C12H16CuN2O8 (space group P-1)
functional: r2SCAN+rVV10
electron density of states mass: 9.2 m_e
effective density of conduction states at 300 K: 7e+20 per cm³
distance to the next conduction band of its spin: 0.71 eV
distance to the conduction bottom of the other spin: 0.68 eV
hole mass: 22 m_e
hole density of states mass: 8.3 m_e

sodium palladium sulfide (Na2PdS2) (space group Cmc2_1)
functional: r²SCAN
mean Bader charge (Na): 0.86 e
mean Bader charge (Pd): 0.18 e
mean Bader charge (S): -0.95 e

yttrium copper germanide (YCuGe) (space group P6_3/mmc)
functional: r²SCAN
volume: 19 Å³/atom

intermetallic MgIn3Ga (space group P-1)
functional: r²SCAN
volume: 23 Å³/atom